Calculated properties

Task: estimate the PBE0-D3(BJ)//ωB97X-D3(BJ) result for the gas-phase dissociative electron attachment e⁻ + LaCl2Br → LaClBr⁻ + Cl (remark: not checked against measurements).
Answer: thermochemical threshold E_th(0 K) 4.09 eV